Simulation summary

Calculations on the reaction SiH2I2* → SiH2I* + I* on Si-terminated IrSi(011) (axes b < a < c) precovered with 8.9 Cl per nm² (1.57 nm² cell) with rev-vdW-DF2 (remark: DFT didn't follow the whole path) yield a I-Si distance in the transition state (breaking bond) of 2.94 Å, a magnitude of the transition state's imaginary frequency (rigid slab) of 137 cm-1, a net Bader charge on the adsorbate in the transition state of 0.31 e and a zero-point correction to the forward barrier of -0.04 eV.
With RPBE, we obtain for silicon dangling bond with two Si neighbors and one O neighbor, near the interface between Si(001) and HfSiO4 (0.6 Å into the Si from interface 2, the lower (001) face of Si against HfSiO4, total charge 0, reaction: Si-H → H in one of that atom's back bonds) (remark: one path at one site in one model; the same calculation in HSE06 missed its lab check) a forward barrier of 1.92 eV, a reverse barrier of 0.03 eV and a reaction energy (final less initial state) of 1.89 eV.
With LAK on r²SCAN geometries, we obtain for a Ga atom (bonded to 4 O; 2.36 Å from the defect) at an O vacancy holding one H (charge +1; as H on metal; the missing O was bonded to 2 Ga and 1 Zn; nearest metals Zn at 1.9 Å, Ga at 2.0 Å, Ga at 2.4 Å, Zn at 3.2 Å and Ga at 3.3 Å) in amorphous Ga-Zn oxide (Ga:Zn = 1:2) (remark: such values missed their lab check; a learned potential made the glass) a quadrupole coupling C_Q of ⁷¹Ga of 24.4 MHz.
With r²SCAN on r²SCAN+rVV10 geometries, we obtain for a surface Ti atom (bonded to 5 N, and to F of the adsorbate; 0.2 Å above the adsorbate-free surface's top heavy atom; one of 3 alike) beside reacted SF4 (split into FS (on Ti) and 3 × F (on Ti)) on bare TiN(100) (coverage 0.86 per nm²) (remark: other products may be lower) a Bader charge of Ti (ground state) of 2.06 e, a Bader charge of Ti (with the core hole, counting its charge) of 1.70 e and a range of the initial-state Ti 2p3/2 shifts over the like atoms (highest less lowest) of 0.07 eV.
With PBE0-D3(BJ)//ωB97X-D3(BJ), we obtain for the gas-phase dissociative electron attachment e⁻ + TiH(vinyl)3 → Ti(vinyl)3⁻ (rearranged) + H (remark: not checked against measurements; a ground state's spin is unsure) a thermochemical threshold energy at 0 K of 1.82 eV.
With r²SCAN+rVV10, we obtain for the reaction O(surface) + F2(g) → 2 F(surface) + 1/2 O2(g) on fluorinated anatase TiO2 (001) surface bearing 4.7 terminal F/nm², after 0.8 O/nm² were each substituted by 2 F (1.28 nm² cell) (remark: not checked against measurements; a rebuilt layer, which a real surface needn't reach) a mean reaction energy (from zero up to this coverage) of -4.71 eV.
With HSE06 on r²SCAN geometries, we obtain for an In atom (bonded to 5 O at 2.11 to 2.16 Å) in a-In-Zn-O (cation ratio In:Zn = 2:1) (defect-free, quenched sample 5) (remark: such values missed their lab check, which had only other elements; a learned potential made the glass) a quadrupole coupling C_Q of ¹¹⁵In of -190 MHz.
Calculations on antipolar Pbca Hf0.5Zr0.5O2 co-doped with 3.12% La and 3.12% Gd on the cation sublattice and charge-compensated by 1.56% vacancies on the O sublattice (stress-free, one quasi-random Hf15Zr15LaGdO63 cell) with r²SCAN+rVV10 yield a volume per cation site of 33.78 Å³.
Calculations on Cu_Rh in Al1 Rh1 (space group Pm-3m) (rich limits set by the pure elements or spontaneous vacancies, ignoring other compounds) with PBEsol on r²SCAN geometries (remark: not checked against measurements) yield a solution energy (Rh-rich, Cu from bulk Cu) of 2.02 eV and a solution energy (Al-rich, Cu from bulk Cu) of 0.08 eV.
With ωB97M-V//r²SCAN+rVV10 with a CCSD(T) cluster correction, we obtain for the reaction O-H* + O-SiCl3* → (O)2SiCl2* + HCl (later ligand exchange; following O-H* + SiCl4 → O-SiCl3* + HCl; the grafted Si is bonded to one O of the surface) on hydroxylated (101) surface of α-cristobalite SiO2, 4.9 OH nm⁻², all single silanols (1.63 nm² cell) (remark: not checked against measurements) a reaction energy (to the separated products) of 0.20 eV, a reaction energy (to the adsorbed products, before desorption) of -0.10 eV and a desorption energy of the gaseous product of 0.30 eV.
Calculations on a rutile TiO2/SiO2 (101) superlattice (3 and 1 cation planes in turn, stress-free, space group P21/c, the ideal rutile cell's axes, single domain at 0 K and fixed strain) with DFT-LDA (remark: the same calculation in r2SCAN+rVV10 missed its lab check; undoped rutile TiO2 comes out much too soft) yield a permittivity between fields of ±1 MV/cm (normal to the layers) of 68.8, a polarization induced by 1 MV/cm (normal to the layers) of 6.01 μC/cm² and an energy density stored at 1 MV/cm (normal to the layers) of 2.97 J/cm³.
With r²SCAN-D4/SMD//B3LYP-D4, we obtain for the aqueous oxidation of the Si-Si bond of Si(OH)3-SiH(SiH3)2 (a cluster model of silicon) by H2O2 (3 further explicit waters, etchant at 1 mol/L, multistep oxidation) (remark: this method missed its lab check) a Gibbs energy of the reactant complex relative to the separated reactants (25 °C) of 13.1 kJ/mol, a Gibbs energy of the first intermediate relative to the separated reactants (adduct, 25 °C) of 61.8 kJ/mol, a Gibbs energy of the second transition state relative to the separated reactants (H transfer, 25 °C) of 57.7 kJ/mol, a Gibbs energy of the second intermediate relative to the separated reactants (adduct, 25 °C) of 47.0 kJ/mol, a Gibbs energy of the third transition state relative to the separated reactants (Si-O forms, Si-Si breaks, O-O breaks and 2 H transfers, 25 °C) of 51.8 kJ/mol and a Gibbs energy of the product complex relative to the separated reactants (25 °C) of -508.5 kJ/mol.
With PBE0-D3(BJ)//ωB97X-D3(BJ), we obtain for the gas-phase ion-pair formation e⁻ + ScCl2(NEt2) → ScCl2⁻ + NEt2⁺ (rearranged) + e⁻ (remark: not checked against measurements) a thermochemical threshold energy at 0 K of 7.55 eV.
With LAK on r²SCAN geometries, we obtain for Sn-doped GaP (F-43m, 7.7×10²⁰ cm⁻³, 3.12% of Ga sites substituted) (periodic array of neutral dopants, at the undoped r2SCAN lattice, no spin-orbit coupling) (remark: the same calculation in HSE06 missed its lab check) a theoretical change in the band gap on doping (between the host-like band edges) of -0.037 eV.
Calculations on a single H adatom on the Al(110) surface with transition-state theory on r²SCAN+rVV10 (remark: this method missed its lab check on barriers) yield a rate per path of hopping in the easiest direction (25 °C) of 4.5e+08 s⁻¹, a rate per path of hopping in the easiest direction (100 °C) of 3.3e+09 s⁻¹, a rate per path of hopping in the easiest direction (250 °C) of 3.3e+10 s⁻¹ and a rate per path of hopping in the easiest direction (400 °C) of 1.2e+11 s⁻¹.
Calculations on a free-standing (-111) film of 6 cation layers cut from monoclinic (P21/c) ZrO2 (bare, doped with 2 In for Zr and 1 O vacancy per 44 Å² cell, dopants in the middle layers) with r²SCAN+rVV10 (remark: not checked against measurements) yield a mean change on doping in the bond vectors of cation layer 1 (counted from the surface, mean of both faces) of 0.03 Å, a mean change on doping in the bond vectors of cation layer 2 (counted from the surface, mean of both faces) of 0.05 Å and a mean change on doping in the bond vectors of cation layer 3 (counted from the surface, mean of both faces) of 0.24 Å.
Calculations on an ordered monolayer of the carboxylic acid C12H24O2 (R-COOH → RCOO* + ½ H2, R = undecyl) on adsorbate-free RuAl(110) (3.99 molecules per nm², 1 per cell) with r²SCAN+rVV10 on rev-vdW-DF2 geometries (remark: not checked against measurements; r2SCAN+rVV10's magnetism here may be an artefact) yield a reaction energy per molecule (from the uncoated surface and the gas, negative if favourable) of -2.20 eV and a work function of the uncoated surface of 4.80 eV.
With HSE06 on r²SCAN geometries, we obtain for an In atom (bonded to 6 O; 3.91 Å from the defect) at an O vacancy holding one H (charge -1; as H on metal; the missing O was bonded to 1 In and 3 Zn; nearest metals Zn at 1.9 Å, Zn at 2.1 Å, In at 2.3 Å, Zn at 2.4 Å and Zn at 2.8 Å) in amorphous In-Zn oxide (In:Zn = 1:2) (remark: such values missed their lab check, which had only other elements; a learned potential made the glass; it may ionize in a larger cell; metals trap two of the electrons, and in HSE06 such forms are almost never as stable as charge +1) a quadrupole coupling C_Q of ¹¹⁵In of -217 MHz.
Calculations on the dissociation of adsorbed CH3OH into adsorbed CH3O and H on Ru(10-15) with 1.8 preadsorbed ethylbenzene molecules per nm² (1.69 nm² cell, PhEt: ethylbenzene) with harmonic transition-state theory on optB88-vdW//rev-vdW-DF2 (remark: the same calculation in rev-vdW-DF2 missed its lab check on clean surfaces' barriers) yield a log10 of the forward rate constant in s⁻¹ (200 °C) of 10.1, a log10 of the forward rate constant in s⁻¹ (300 °C) of 10.5, a log10 of the forward rate constant in s⁻¹ (400 °C) of 10.8 and a log10 of the backward rate constant in s⁻¹ (300 °C, per site at unit coverages) of 0.4.
With optB88-vdW on rev-vdW-DF2 geometries, we obtain for an ordered monolayer of the phosphonic acid C8H19O3P (R-PO(OH)2 → RPO3H* + H*, R = octyl, H* on a surface anion) on bare tetragonal SrTiO3(001), TiO2-ended (2.2 molecules per nm², 2 per cell) (remark: this kind of calculation missed its lab check; such changes were mostly too negative) a change in work function on coating (the step in the vacuum level, with no band bending) of -0.66 eV.
Calculations on a Zn atom (bonded to 4 O; 3.43 Å from the defect) at an O vacancy (charge 0; the missing O was bonded to 1 Ga and 3 Zn; nearest metals Zn at 1.4 Å, Zn at 1.8 Å, Zn at 1.9 Å, Ga at 3.0 Å and Zn at 3.4 Å) in a-Ga-Zn-O (cation ratio Ga:Zn = 1:5) with LAK on r²SCAN geometries (remark: such values missed their lab check; a learned potential made the glass; includes a lasting rearrangement of the glass) yield a quadrupole coupling C_Q of ⁶⁷Zn of 20.2 MHz.
With HSE06-D3(BJ)//r²SCAN+rVV10, we obtain for the reaction O-H* + (O)2Zr(NEtMe)2* → (O)3Zr(NEtMe)* + HNEtMe (later ligand exchange; following O-H* + Zr(NEtMe)4 → O-Zr(NEtMe)3* + HNEtMe and then O-H* + O-Zr(NEtMe)3* → (O)2Zr(NEtMe)2* + HNEtMe; the grafted Zr is bonded to four O of the surface) on hydroxylated m-ZrO2(-111) with 4.5 bridging OH per nm² (1.33 nm² cell) (remark: not checked against measurements; may be largely strain) a desorption energy of the gaseous product of 1.57 eV.
With rev-vdW-DF2, we obtain for the band of the O-H stretch of OH bonded to Al (4 modes per cell) at the reacting site before the step O-H* + HfCl4 → O-HfCl3* + HCl on hydroxylated α-Al2O3(1-102) with terminal and bridging OH densities of 4.1 and 4.1 nm⁻² (1.2 nm² cell) (remark: such values missed their lab check in r2SCAN+rVV10) a harmonic wavenumber (intensity-weighted mean) of 3731 cm-1.
Calculations on the surface reaction Ir(cyclo[C(CH2CH2)CHCHCHCH])(cod)(ads) → Ir(cod)(ads) + cyclo[C(CH2CH2)CHCHCHCH](ads) on Ir(100) (cod: 1,5-cyclooctadiene) with r²SCAN+rVV10//rev-vdW-DF2 (remark: this method puts whole depositions too far uphill; an adsorbate's ring lies on the surface, and has nearly left its metal) yield a reaction energy (each species adsorbed separately) of -1.08 eV.